Computed values

low-density amorphous InGaZnO4 (5.53 g/cm³), O atom (neighbours Zn at 1.87 Å (which has 4 O), In at 2.03 Å (4 O), In at 2.08 Å (5 O)), undefected host, quenched structure no. 6, broadening width 1 eV, energies corrected to reproduce the experimental peak in ZnO / r2SCAN with half a core hole (remark: not checked against measurements; a learned potential made the glass) / O K-edge XANES peak height (absolute cross section, peak 1 of 4): 0.96 Mb / O K-edge absorption cross section at the 2nd of 4 peaks: 0.87 Mb / photoabsorption cross-section σ at the 3rd of 4 O K-edge peaks: 1.05 Mb / O K-edge XAS intensity at the top of peak 4 of 4 (as a cross section): 0.48 Mb
amorphous In-Ga-Zn-O (In:Ga:Zn = 2:1:3), O atom (neighbours Ga at 1.88 Å (which has 4 O), In at 2.18 Å (5 O), In at 2.25 Å (4 O), In at 2.34 Å (5 O); 2.6 Å from the defect) at an O vacancy (charge 0; the missing O was bonded to 3 In; nearest metals In at 1.9 Å, In at 2.0 Å, In at 2.6 Å, Ga at 2.7 Å and Ga at 3.2 Å), broadened by 1 eV, energy scale aligned to the experimental peak of ZnO / LAK with a full core hole on r2SCAN geometries (remark: not checked against measurements; a learned potential made the glass) / O K-edge XANES peak height (absolute cross section, peak 1 of 4): 0.87 Mb / O K-edge absorption cross section at the 2nd of 4 peaks: 0.80 Mb / photoabsorption cross-section σ at the 3rd of 4 O K-edge peaks: 0.61 Mb / O K-edge XAS intensity at the top of peak 4 of 4 (as a cross section): 0.37 Mb
indium zinc oxide (amorphous, 5 In per 1 Zn), O atom (neighbours In at 2.10 Å (which has 6 O), In at 2.15 Å (5 O), In at 2.15 Å (6 O), In at 2.34 Å (6 O)), undefected host, quenched structure no. 4, broadening width 1 eV, energies corrected to reproduce the experimental peak in ZnO / r2SCAN with a full core hole (remark: not checked against measurements; a learned potential made the glass) / O K-edge XANES peak height (absolute cross section, peak 1 of 3): 1.19 Mb / O K-edge absorption cross section at the 2nd of 3 peaks: 0.74 Mb / photoabsorption cross-section σ at the 3rd of 3 O K-edge peaks: 0.71 Mb
indium zinc oxide (amorphous, 1 In per 5 Zn), O atom (neighbours Zn at 1.96 Å (which has 4 O), Zn at 2.00 Å (5 O), In at 2.16 Å (6 O), In at 2.18 Å (6 O)), undefected host, quenched structure no. 1, broadening width 1 eV, energies corrected to reproduce the experimental peak in ZnO / r2SCAN with half a core hole (remark: not checked against measurements; a learned potential made the glass) / O K-edge XANES peak height (absolute cross section, peak 1 of 2): 0.80 Mb / O K-edge absorption cross section at the 2nd of 2 peaks: 1.08 Mb
amorphous In-Ga-Zn-O (In:Ga:Zn = 1:4:1), O atom (neighbours Ga at 1.95 Å (which has 5 O), Ga at 1.99 Å (5 O), Ga at 2.01 Å (5 O), Ga at 2.08 Å (6 O)), undefected host, quenched structure no. 2, broadening width 1 eV, energies corrected to reproduce the experimental peak in ZnO / r2SCAN with half a core hole (remark: not checked against measurements; a learned potential made the glass) / O K-edge XANES peak height (absolute cross section, peak 1 of 2): 1.70 Mb / O K-edge absorption cross section at the 2nd of 2 peaks: 1.00 Mb
gallium zinc oxide (amorphous, 1 Ga per 1 Zn), O atom (neighbours Ga at 1.84 Å (which has 4 O), Ga at 1.85 Å (4 O), Zn at 1.98 Å (4 O)), undefected host, quenched structure no. 1, broadening width 1 eV, energies corrected to reproduce the experimental peak in ZnO / LAK with a full core hole on r2SCAN geometries (remark: not checked against measurements; a learned potential made the glass) / O K-edge XANES peak height (absolute cross section, peak 1 of 3): 1.22 Mb / O K-edge absorption cross section at the 2nd of 3 peaks: 0.85 Mb / photoabsorption cross-section σ at the 3rd of 3 O K-edge peaks: 0.45 Mb
amorphous In-Ga-Zn-O (In:Ga:Zn = 3:2:1), O atom (of a hydroxyl; neighbours In at 2.09 Å (which has 5 O), In at 2.19 Å (6 O); H at 0.985 Å; 0.98 Å from the defect) at interstitial H (charge +1; as a hydroxyl; nearest metals In at 2.5 Å, In at 2.7 Å, In at 2.7 Å, In at 2.9 Å and Ga at 2.9 Å), broadened by 1 eV, energy scale aligned to the experimental peak of ZnO / r2SCAN with a full core hole (remark: not checked against measurements; a learned potential made the glass) / O K-edge XANES peak height (absolute cross section, peak 1 of 2): 1.38 Mb / O K-edge absorption cross section at the 2nd of 2 peaks: 0.34 Mb
amorphous In-Ga-Zn-O (In:Ga:Zn = 2:1:1), O atom (neighbours In at 2.09 Å (which has 5 O), In at 2.13 Å (4 O), In at 2.29 Å (6 O), In at 2.30 Å (6 O); 2.55 Å from the defect) at an O vacancy (charge +2; the missing O was bonded to 3 In; nearest metals In at 2.2 Å, In at 2.5 Å, Ga at 2.7 Å, Zn at 2.7 Å and Zn at 2.8 Å), broadened by 1 eV, energy scale aligned to the experimental peak of ZnO / r2SCAN with a full core hole (remark: not checked against measurements; a learned potential made the glass; includes a lasting rearrangement of the glass) / O K-edge XANES peak height (absolute cross section, peak 1 of 2): 1.11 Mb / O K-edge absorption cross section at the 2nd of 2 peaks: 0.74 Mb
indium gallium oxide (amorphous, 1 In per 5 Ga), O atom (neighbours Ga at 1.88 Å (which has 5 O), Ga at 1.91 Å (5 O), In at 2.14 Å (4 O)), undefected host, quenched structure no. 7, broadening width 1 eV, energies corrected to reproduce the experimental peak in ZnO / LAK with a full core hole on r2SCAN geometries (remark: not checked against measurements; a learned potential made the glass) / O K-edge XANES peak height (absolute cross section, peak 1 of 3): 1.36 Mb / O K-edge absorption cross section at the 2nd of 3 peaks: 0.46 Mb / photoabsorption cross-section σ at the 3rd of 3 O K-edge peaks: 0.42 Mb
indium zinc oxide (amorphous, 2 In per 1 Zn), O atom (neighbours Zn at 2.03 Å (which has 4 O), In at 2.14 Å (5 O), In at 2.25 Å (6 O), In at 2.29 Å (6 O); 2.67 Å from the defect) at an O vacancy (charge 0; the missing O was bonded to 3 In and 1 Zn; nearest metals In at 1.7 Å, In at 2.2 Å, Zn at 2.3 Å, In at 2.7 Å and Zn at 3.4 Å), broadened by 1 eV, energy scale aligned to the experimental peak of ZnO / r2SCAN with half a core hole (remark: not checked against measurements; a learned potential made the glass; it may ionize in a larger cell) / O K-edge XANES peak height (absolute cross section, peak 1 of 3): 1.06 Mb / O K-edge absorption cross section at the 2nd of 3 peaks: 1.08 Mb / photoabsorption cross-section σ at the 3rd of 3 O K-edge peaks: 0.91 Mb
indium gallium oxide (amorphous, 2 In per 1 Ga), O atom (neighbours In at 2.10 Å (which has 6 O), In at 2.12 Å (5 O), In at 2.21 Å (6 O), Ga at 2.29 Å (5 O)), undefected host, quenched structure no. 5, broadening width 1 eV, energies corrected to reproduce the experimental peak in ZnO / r2SCAN with half a core hole (remark: not checked against measurements; a learned potential made the glass) / O K-edge XANES peak height (absolute cross section, peak 1 of 4): 1.30 Mb / O K-edge absorption cross section at the 2nd of 4 peaks: 0.78 Mb / photoabsorption cross-section σ at the 3rd of 4 O K-edge peaks: 0.90 Mb / O K-edge XAS intensity at the top of peak 4 of 4 (as a cross section): 0.63 Mb
gallium zinc oxide (amorphous, 1 Ga per 2 Zn), O atom (neighbours Ga at 1.91 Å (which has 4 O), Ga at 1.94 Å (5 O), Ga at 2.02 Å (4 O), Zn at 2.35 Å (4 O)), quench 7, defect-free, rearranged to lower energy, 1 eV broadening, energies calibrated to expt. ZnO peak / r2SCAN with a full core hole (remark: not checked against measurements; a learned potential made the glass) / O K-edge XANES peak height (absolute cross section, peak 1 of 2): 1.24 Mb / O K-edge absorption cross section at the 2nd of 2 peaks: 1.04 Mb